crystal, symmetry, functional, calculated VBM–CBM gap [eV]
SnSiC2, No. 115, PBEsol, 1.05